DFT results

HgI2 (solid), molecular crystal, space group Cmc21, 2 formula units per primitive cell
functional: rev-vdW-DF2
remark: this method missed its lab check on differences between like compounds; probably too high, as the crystal has no thermal expansion or disorder
entropy change on sublimation at 298 K and 1 bar: 148 J/(mol K)

the sublimation Al2(OtBu)6(s) → Al2(OtBu)6(g), molecular crystal, space group P-1, 1 formula unit per primitive cell, hypothetical packing copied from the In analogue, an ordered model of a disordered crystal
functional: rev-vdW-DF2
remark: this method missed its lab check on differences between like compounds; probably too high, as the crystal has no thermal expansion or disorder
entropy change on sublimation at 298 K and 1 bar: 261 J/(mol K)

sublimation Al2(C2H7N2)2(Me)4(s) → Al2(C2H7N2)2(Me)4(g) (C2H7N2 has SMILES CN(C)[NH-]), molecular crystal, P-1, Z = 1 per primitive cell, hypothetical packing taken from the Ga analogue
functional: rev-vdW-DF2
remark: this method missed its lab check on differences between like compounds; probably too high, as the crystal has no thermal expansion or disorder; a very soft mode may overstate the entropy and pressure
entropy change on sublimation at 298 K and 1 bar: 235 J/(mol K)

solid Yb(C5H5)3, molecular crystal, space group P212121, 4 formula units per primitive cell
functional: rev-vdW-DF2
remark: this method missed its lab check on differences between like compounds; probably too high, as the crystal has no thermal expansion or disorder
entropy change on sublimation at 298 K and 1 bar: 203 J/(mol K)

the sublimation Al2(dmae)2(Me)4(s) → Al2(dmae)2(Me)4(g), molecular crystal, space group Pccn, 4 formula units per primitive cell, hypothetical packing copied from the In analogue
functional: rev-vdW-DF2
remark: this method missed its lab check on differences between like compounds; probably too high, as the crystal has no thermal expansion or disorder
entropy change on sublimation at 298 K and 1 bar: 237 J/(mol K)

Ru(C6H4F3S)(C5H5) (solid), molecular solid, P-1, 2 f.u. per primitive cell
functional: rev-vdW-DF2
remark: this method missed its lab check on differences between like compounds; probably too high, as the crystal has no thermal expansion or disorder
entropy change on sublimation at 298 K and 1 bar: 210 J/(mol K)